Calculated properties

r2SCAN-D4/SMD//B3LYP-D4 gives aqueous-phase scission of the silicon–oxygen bond in Si(OSiH3)2(OH)-OSiH3 (a molecular model for SiO2) by the H2F3⁻ ion (3 additional explicit water molecules, 1 M etchant, associative mechanism) (remark: this method missed its lab check) a product-complex free energy at 25 °C, referenced to the free reactants of 12.7 kJ mol⁻¹.
hybrid DFT (HSE06) predicts that O adatom on a freestanding 2H-WTe2 monolayer (remark: the defect holds the carrier little better than the perfect sheet does; the same atoms are lower as another defect; such values missed their lab check) has a (0/-) defect level above the top of the valence band of 1.61 eV, a (0/-) defect level below the bottom of the conduction band of -0.08 eV and a CTL (0/-1) w.r.t. vacuum of -3.39 eV.
r2SCAN-D4//ωB97X-D3(BJ) gives the gas-phase ion-pair formation e⁻ + Al(vinyl)Cl2 → Al(vinyl)Cl⁺ + Cl⁻ + e⁻ (remark: not checked against measurements) a reaction threshold energy from thermochemistry at 0 K of 8.57 eV.
a mean-field microkinetic model on RPBE//rev-vdW-DF2 (worse than guessing on published processes) gives thermal ALD of NiAl on Al/Ni-terminated NiAl(110) from Ni(CH2CHCH2)Cp, then Al(CH3)3, then H2 (doses: 10 Pa for 2 s then 100 Pa for 10 s then 100 Pa for 10 s, with 5 s purges) (remark: this model missed its lab check; the model has no sink for the precursor's carbon, so any that stays limits growth; no growth of NiAl, with solid C favoured; that may be false, as this functional puts deposition too far uphill; not yet steady) a net growth per cycle (GPC) of Al at 300 °C of 0.00 atoms/nm² and a net growth per cycle (GPC) of Ni at 300 °C of 0.00 atoms/nm².
PBEsol on r2SCAN+rVV10 geometries gives a free-standing (111) film of 5 cation layers cut from polar orthorhombic (Pca21) HfO2 (polar axis c, with 3 NH3 taken up on each face per 45 Å² cell) (remark: not checked against measurements; includes the effect of the field from its faces' net charge) a slab energy in excess of the bulk crystal and free NH3 at 0 K, divided by the total area of both surfaces of 0.361 J/m^2, a formation energy relative to monoclinic P21/c bulk and gas-phase NH3 at 0 K of 161.1 meV per cation and an integral adsorption energy per NH3, starting from the uncovered film (negative for exothermic uptake) of -0.992 eV.
DFT (r2SCAN) gives an O atom (bonded to 3 Ga; 2.87 Å from the defect) at an O vacancy holding one H (charge +1; as H on metal; the missing O was bonded to 2 In and 1 Ga; nearest metals Ga at 1.7 Å, In at 2.1 Å, In at 2.8 Å, Ga at 3.1 Å and Ga at 3.2 Å) in amorphous indium-gallium oxide (1:1 In:Ga) (remark: not checked against measurements; a learned potential made the glass; without the cell's charged background, about 0.2 eV higher per unit of positive charge; with the core hole its sign may differ) an initial-state O 1s core-level shift (CLS) from the mean O binding energy in the defect-free film of 0.76 eV and an O 1s binding energy shift without final-state effects, relative to the same atom in the absence of the defect of -0.08 eV.
r2SCAN+rVV10 predicts that normal In-O bond near the interface of a-Al2O3 on a-In3GaZn2O8 (3.3 Å into the amorphous In3GaZn2O8 from interface 2, total charge 0, reaction: among the atoms of In-O + HF, a step that breaks Zn-O and O-H and forms Zn-O, Zn-O and O-H) (remark: one path at one site in one model; not checked against measurements) has an initial-state energy on the reaction path, measured from the bare neutral site and isolated HF of -1.04 eV and a FS energy referenced to the separated reactants, neutral site and gas-phase HF of -1.38 eV.
PBEsol + Boltzmann transport with a constant relaxation time predicts that ZrCu2Zn (space group Fm-3m) (r2SCAN lattice parameters and atomic positions) (remark: the same calculation in r2SCAN missed its lab check on Hall coefficients for a constant mean free path) has a 295 K ordinary Hall coeff. (low field, − for electrons, + for holes) of 1.12 ×10⁻¹⁰ m³/C.
rev-vdW-DF2 predicts that solid Ga(MeCN)Cl3 (molecular crystal, space group P21/c) has a ⟨Ga–Cl⟩ of 2.168 Å, a ⟨Ga–N⟩ of 1.969 Å, a shortest intermolecular d(Cl···H) of 2.80 Å, a shortest intermolecular Cl···Cl distance of 3.58 Å, a shortest intermolecular d(Cl···C) of 3.54 Å and a shortest intermolecular d(Ga···C) of 4.18 Å.
DD-r2SCAN gives a silicon substitutional on hafnium (Si_Hf) in HfZrO4 (space group Pc) (chemically ordered alloy, most stable configuration at every charge state) (remark: the supercell may bias an open shell's anisotropy; not checked against measurements) a formation energy shift per percent of tensile biaxial (001) strain, q = +1, at E_F = E_V of -96 meV/% and a formation energy change per unit tensile strain under [100] uniaxial stress, q = +1, E_F at the valence band maximum of -60 meV/%.
optB88-vdW//rev-vdW-DF2 gives the surface reaction HCOOH_ads → HCOO_ads + H_ads on Mo(110) with 2.7 × 10¹⁴ cm⁻² of preadsorbed CH2CHCH2 (in-plane cell area 1.12 nm²) (remark: the same calculation in rev-vdW-DF2 missed its lab check on clean surfaces' barriers; the barrier may be too high, as the path starts above the reactants' lowest state; any barrier to entering the layer is left out) a TS energy vs. gas-phase reactant of -0.83 eV.
LAK on r2SCAN geometries predicts that Ge:In (Fd-3m, 3.12 at.% substitutional, N_In = 1.4×10²¹ cm⁻³) (periodically repeated neutral dopants, lattice constants fixed at the undoped r2SCAN values, no SOC, L-point conduction band edge) (remark: the same calculation in HSE06 missed its lab check) has a computed Δ(E_C − E_V) on doping for the host-like band edges of -0.123 eV.
DD-PBE0 gives interstitial O in amorphous In-Ga-Zn oxide (In:Ga:Zn = 1:4:1) (at a site where it rests at charge 0 as a peroxide ion, with O bonded to In at 2.19 Å, In at 2.19 Å, and O bonded to Ga at 1.87 Å, In at 2.27 Å) (remark: a learned potential made the glass; not checked against measurements, and a related check on crystals missed; one site in one model; includes a lasting rearrangement of the glass) a (0/2-) defect level below the bottom of the conduction band of 1.87 eV and a (0/2-) defect level above the top of the valence band of 2.08 eV.
BEEF-vdW on rescaled rev-vdW-DF2 geometries predicts that substitutional C on one Si site 0.6 Å below the Si-terminated C54-TiSi2(111) surface (unit cell with a < b < c) (remark: the same calculation in rev-vdW-DF2 missed its lab check on pure metals; the clean surface is partly reconstructed; a host atom moved far off its site) has a reaction energy for C substitution on the Si site, consuming CH4(g) and producing 2 H2(g) and Si(s) of 2.39 eV and an impurity segregation energy, E(this site) − E(same site type 4.4 Å deep) of -1.61 eV.
DFT (PBEsol) gives a rutile cell of 8 TiO2 formula units in which tin replaces 3 of the titanium atoms (one SQS supercell, lattice and ions fully relaxed) (remark: not checked against measurements) an energy above the phase-separated mixture of 0.625 rutile TiO2 and 0.375 rutile SnO2 of 84.6 meV per formula unit.
r2SCAN+rVV10 with HSE06 band edges predicts that an arsenic substitutional on selenium (As_Se) in wurtzite CdSe (remark: this method missed its lab check on levels) has a zero-phonon line (ZPL) for electron capture at q = 0 of 0.95 eV.
DFT (r2SCAN) gives Co interstitial in amorphous SiOCN with an H content of 11% (q = +1, E_F = E_g/2 above the VBM, average of the lowest-energy sites of all cells) (remark: not checked against measurements; the glass is a bond-switching model) a formation energy in the Co-rich limit (bulk Co reference) of 2.59 eV and a formation energy with μ_Co set to the energy of an isolated Co atom of -2.04 eV.
LAK on r2SCAN geometries predicts that an O atom (of a hydroxyl; neighbours In at 2.17 Å (which has 5 O), In at 2.32 Å (6 O), In at 2.43 Å (5 O); H at 0.977 Å; 0.98 Å from the defect) at an O vacancy holding two H (charge +2; as one H on metal and a hydroxyl; the missing O was bonded to 3 In; nearest metals In at 2.1 Å, In at 2.5 Å, Zn at 2.8 Å, In at 2.9 Å and Zn at 3.4 Å) in In-Ga-Zn oxide (amorphous, 4:2:3 metal atomic ratio) (remark: such values missed their lab check; a learned potential made the glass) has a ¹⁷O NMR quadrupolar coupling parameter C_Q of -6.07 MHz and an EFG tensor asymmetry of 0.55.
scalar-relativistic MP2 gives a single gas-phase pair of neutral Fe and Y atoms (state: lowest found, energy reference: free atoms) (remark: not checked against measurements; less sure, as one determinant describes the pair poorly; far from CCSD(T), as second order isn't enough) a pair potential V(r) at r = 1.4 Å of 5.493 eV, a pair potential V(r) at r = 1.5 Å of 1.372 eV and a pair potential V(r) at r = 1.8 Å of -2.135 eV.
transition-state theory on rev-vdW-DF2//r2SCAN+rVV10 gives the reaction C (second layer) + Si (top layer) → C (top layer) + Si (second layer) (direct exchange between the top two layers; the two bonded atoms swap places directly, with no adatom or vacancy to help) on clean Si(001)-(2×1) surface, ε_xx = ε_yy = −3.0% (A = 2.22 nm² per surface cell) (remark: not checked against measurements; a bare dimer is flat rather than buckled in some state; its electronic state is in doubt) a log10 k (k in s⁻¹) at 400 °C of -6.5, a log10 k (k in s⁻¹) at 600 °C of -1.9, a log10 k (k in s⁻¹) at 800 °C of 0.9 and a log10 k (k in s⁻¹) at 1000 °C of 2.8.
r2SCAN ΔSCF on r2SCAN+rVV10 geometries gives an N atom (bonded to 2 C and Zr, and to Si of the surface; one of 2 alike) of intact adsorbed Zr(NMe2)4 on adsorbate-free Si(100) with buckled Si-Si dimers in a p(2×2) arrangement (at a coverage of 0.85/nm²) (remark: not checked against measurements) a N 1s CLS (reference: N coordinated to 2 C and 1 Zr in a free Zr(NMe2)4 molecule) of 1.40 eV, a N 1s initial-state CLS (vs. N bonded to 2 C and Zr in gas-phase TDMAZr) of 3.00 eV and a final-state (screening) part of the N 1s shift (relative to N bonded to 2 C and Zr in gaseous Zr(NMe2)4) of -1.60 eV.
ωB97M-V/SMD//B3LYP-D4 predicts that the transition state in the aqueous cleavage of the Sn-N bond of Sn(OH)3-NHSn(OH)3 (a cluster model of the oxidised surface of a nitride of Sn) by water (3 further explicit waters, in pure water, hydrolysis; at this point: Sn-N breaks) has a Wiberg bond order between the central Sn and the leaving N of 0.06, an IAO charge on the central Sn atom of 1.97 e and an IAO charge on the leaving N of -0.99 e.
transition-state theory with Eckart tunneling on r2SCAN-D4//ωB97X-D3(BJ) gives NbF5 + CH3OH → Nb(CH3O)F4 + HF (gas-phase protonolysis) (remark: the same calculation in ωB97M-V missed its lab check on rates) a common logarithm of the high-pressure limiting rate coefficient in cm³ molecule⁻¹ s⁻¹ at 100 °C of -12.8, a common logarithm of the high-pressure limiting rate coefficient in cm³ molecule⁻¹ s⁻¹ at 200 °C of -13.0, a common logarithm of the high-pressure limiting rate coefficient in cm³ molecule⁻¹ s⁻¹ at 300 °C of -13.1 and a common logarithm of the high-pressure limiting rate coefficient in cm³ molecule⁻¹ s⁻¹ at 400 °C of -13.2.
PW6B95-D3(BJ)//ωB97X-D3(BJ) gives the homogeneous gas-phase silylation step GeH4 + Si2H6 → GeH3SiH3 + SiH4 (remark: not checked against measurements) a 298 K reaction enthalpy of -13.5 kJ mol⁻¹.
r2SCAN+rVV10 gives Al/Ta co-doped tetragonal HfO2 (P42/nmc) with 6.25% Al and 6.25% Ta on the cation sites (on a (001) polar-phase template at -2% epitaxial strain, in its own energetically favored orientation, one Hf28Al2Ta2O64 quasirandom configuration) (remark: this method missed its lab check; the tetragonal cell is distorted, and is tetragonal only on average) a tr(ε^S)/3 (static, relative) of 23.6, a through-thickness static dielectric constant κ at constant strain, for a film with its fourfold axis along the normal of 17.0, a minimum principal value of the static relative permittivity tensor at fixed strain of 17.0, an intermediate principal component of the static permittivity tensor (clamped) of 23.7 and a maximum principal static dielectric constant, strain-clamped of 30.2.
DFT (r2SCAN) predicts that a lithium substitutional on zirconium (Li_Zr) in monoclinic ZrO2 (total magnetic moment 1 μB for q = -2 and 0 μB for q = -3) (remark: one charge is never the lowest (negative U); from an extrapolated curve; such values missed their lab check) has an energy released on relaxing charge state -2 from the equilibrium geometry of charge state -3 to its own of 0.80 eV and a dimensionless Huang–Rhys coupling constant S for the defect relaxing in charge state -2 from its charge -3 geometry of 18.
r2SCAN+rVV10 predicts that the reaction Si-O + NH3 → Si-NH2 + H-O of one molecule with one Si-O bond in phosphosilicate glass (P/Si molar ratio 0.125, simulated as Si32P4O74) (at one 1.65 Å bond picked for a low transition state, with the attacked Si bonded to 4 O, and the leaving O to 1 P and 1 Si at an angle of 153° to the bond, with the molecule beside it, before it reacts) (remark: the glass is a bond-switching model) has a r(Si_attacked–O_leaving) of 1.71 Å, a distance of the molecule's nitrogen atom from the attacked silicon atom of 2.03 Å, a separation between the incoming molecule's N and the transferred H of 1.03 Å and an internuclear distance r from the migrating H to the leaving-group O of 3.06 Å.
ωB97M-V/SMD//B3LYP-D4 predicts that the aqueous oxidation of the Si-Si bond of Si(SiH3)2(OH)-SiH3 (a cluster model of silicon) by H2O2 with H3O⁺ (concerted oxidation pathway, 3 extra explicit waters, 1 mol L⁻¹ pre-associated etchant) (remark: this method missed its lab check) has an electronic energy of the pre-reaction complex with respect to the separated reactants of -40.1 kJ mol⁻¹, an electronic energy of the transition state relative to the separated reactants (2 Si-O bonds form, Si-Si breaks, O-O breaks and 3 H transfers) of 69.2 kJ/mol and a ΔE_el(separated reactants → product complex) of -569.6 kJ mol⁻¹.
optB86b-vdW on r2SCAN geometries gives Co migration by the vacancy mechanism in TiAlN2 (space group I41/amd) (an ordered alloy, on N's site, paired with a vacancy of N) (remark: the same calculation in r2SCAN missed its lab check; a lower path may be missing) a Q at fixed vacancy concentration of 2.39 eV.
r2SCAN+rVV10 on rev-vdW-DF2 geometries gives an ordered monolayer of the sulfonic acid C8H18O3S (R-SO3H → RSO3* + ½ H2, R = octyl) on pristine Co(0001) (1-molecule cell, 3.17 molecules/nm²) (remark: this kind of calculation missed its lab check; such changes were mostly too negative) a work-function modification Δϕ due to the coating of -0.06 eV.
DFT (r2SCAN) predicts that an interstitial ruthenium atom (Ru_i) in WN (space group Pm-3m) (remark: not checked against measurements) has a Ru defect formation energy (reference: elemental bulk Ru) of 1.71 eV.
transition-state theory on optB88-vdW//r2SCAN+rVV10 predicts that the reaction O-H* + Ru(EtCp)2 → O-Ru(EtCp)* + EtCpH (Ru(EtCp)2 = bis(ethylcyclopentadienyl)ruthenium) at a full inhibitor layer of ethanol (bound by EtOH + OH* → C2H5O* + H2O; 4.7 per nm²), less one molecule per cell, on amorphous Ta2O5 with 4.7 OH/nm² (1.27 nm² surface unit cell, gas-phase pressure of 10 Pa) (remark: not checked against measurements; from a constrained structure, not a true saddle; one patch of a glass that a learned potential made; the slab has a lower form; with estimated vibrations) has an Arrhenius E_a of the reaction from the adsorbed state at 250 °C of 1.63 eV, a log10 of the surface reaction rate constant relative to the adsorbed state, k in s⁻¹, T = 250 °C of -3.6, a log10 of the rate constant of the reverse reaction in s⁻¹ at 250 °C of 9.9 and a log10 of the reactive sticking coefficient at 250 °C of -12.7.